Simulation summary

Crystal & Space group & Method & Remark & E$_{form}$ [eV per atom] \\
\hline
Mg2C & Fm-3m & MS2 & - & 0.2 \\
In$_2$BiSbTe$_6$ & Pm, No. 6 & r2SCAN & doubtful: it includes the strain energy of another functional's geometry & -0.3 \\
Sr3CaRu4P4 & I4mm & r2SCAN & - & -0.9 \\
CoZrGe$_2$ & P4/nmm, No. 129 & PBEsol & - & -0.6 \\
CdNi$_4$Sb & C2/m, No. 12 & LDA & doubtful & 0.0 \\
SnNiIn & P4/nmm, No. 129 & PBEsol & - & -0.2 \\
ZrMoPt4 & Pmmm & PET-MAD-S 1.6 (machine-learned potential) & - & -0.7 \\
InK$_4$I$_5$ & I4/m, No. 87 & PET-MAD-S 1.6+D3(BJ) (machine-learned potential) & - & -1.7 \\
BaAgGa & P4/nmm & PBEsol & - & -0.3 \\
BeCd$_2$MgSe$_4$ & Pm, No. 6 & LDA & doubtful: it includes the strain energy of another functional's geometry & -0.7 \\
Zn$_2$CdMgTe$_4$ & P$\bar{4}$2m, No. 111 & r2SCAN & - & -0.7 \\
Hf3NbCN3 & Amm2 & r²SCAN+D3(BJ)-ATM & - & -1.6 \\
SnAl$_2$Fe$_3$ & P$\bar{3}$m1, No. 164 & RPA@PBEsol & doubtful: it includes the strain energy of another functional's geometry & -0.1 \\
SnPtSc & F$\bar{4}$3m, No. 216 & r2SCAN & - & -1.1 \\
SrCaPt2Zn & Imm2 & r2SCAN & - & -0.9 \\
PtMoHf$_2$ & Fm$\bar{3}$m, No. 225 & PBEsol & - & -0.6 \\